Computed values

Calculations on interstitial C (C_{i}) in Mg3CdTe4 [P-43m] (chemically ordered alloy) with r2SCAN+rVV10 yield a net atomic charge of C from Bader analysis, defect charge state +3 of -0.92 e, a net atomic charge of C from Bader analysis, defect charge state +2 of -1.03 e, a net atomic charge of C from Bader analysis, defect charge state +1 of -1.12 e, a net atomic charge of C from Bader analysis, defect charge state 0 of -1.34 e, a net atomic charge of C from Bader analysis, defect charge state -1 of -1.67 e and a net atomic charge of C from Bader analysis, defect charge state -2 of -1.69 e.